DFT results

Mo2TaS6 (C2/m) was studied in r2SCAN+rVV10, where its mean bond length between the Mo site and its 6 nearest neighbours equals 2.462 Å. Within r2SCAN+rVV10, MoSSe (Pm) is found to have a mean bond length between the Mo site and its 6 nearest neighbours of 2.502 Å. Within r²SCAN, HfTaMo$_{2}$O$_{8}$ (C2/m) is found to have a mean bond length between the Mo site and its 6 nearest neighbours of 2.068 Å. Pt$_{2}$MoTeSe$_{5}$ (Cm) was studied in PBEsol, where its mean bond length between the Mo site and its 6 nearest neighbours equals 2.573 Å. MoPt2Se3Te3 (Cm) was studied in rev-vdW-DF2, where its mean bond length between the Mo site and its 6 nearest neighbours equals 2.698 Å. Within rev-vdW-DF2, ordered Hf$_{0.5}$Zr$_{0.5}$MoS$_{2}$Se$_{2}$ (C2/m) is found to have a mean bond length between the Mo site and its 6 nearest neighbours of 2.486 Å. Within r2SCAN+rVV10, MoPdTe$_{4}$ (Cm) is found to have a mean bond length between the Mo site and its 6 nearest neighbours of 2.732 Å. Within r2SCAN+rVV10, MoSnS$_{2}$Se$_{2}$ (C2/m) is found to have a mean bond length between the Mo site and its 6 nearest neighbours of 2.508 Å.